First-principles data

r²SCAN run on YbMnIn₅ [P4/mmm, tetragonal] (remark: 4f moments left out) finished: largest spin moment on one atom = 3.736 μB
r²SCAN run on CsKMoOF5 [Imm2], +2% biaxial strain in the (010) plane, other dimensions held finished: largest spin moment on one atom = 0.897 μB, energy relative to the unstrained cell = 0.065 meV/atom, mean in-plane stress, positive in tension = 0.470 GPa
r²SCAN run on CsVSe2 [C2/c], spins alternating (010) planes finished: largest spin moment on one atom = 1.218 μB
r²SCAN run on Fe₂Cr₃O₁₂ [P2₁/c, monoclinic] (remark: not the ground state) finished: largest spin moment on one atom = 3.972 μB
HSE06 run on Cu₂VGaO₄ [P6̄m2, hexagonal] finished: largest spin moment on one atom = 1.851 μB
TASK run on MnBiO₄ [I4₁/amd, tetragonal], ++−− spin pattern finished: largest spin moment on one atom = 2.088 μB
r²SCAN run on CaTiBr₅ [C2/c, monoclinic] finished: largest spin moment on one atom = 0.915 μB
r²SCAN run on MgCo2F6 [P-31m] (remark: doubtful: it relaxed to a cell whose proportions differ from the given one's by over 8%) finished: largest spin moment on one atom = 2.758 μB